Calculated properties

formula & space group & system & theory & remark & result \\
\hline
monoclinic Cl$_{4}$GaLi (100) surface & P2$_{1}$/c & terminated by Cl over Li, from the bulk band edges & DFT-HSE06 & - & ionization potential (IP) 8.8 eV \\
orthorhombic AlInN$_{2}$ & Pna2$_{1}$ & Mg$_{\mathrm{In}}$ defect & r2SCAN with HSE06 band edges & further charges may be stable & photoluminescence linewidth at 300 K for recombination of a conduction-band electron with the defect in charge state 0 0.47 eV \\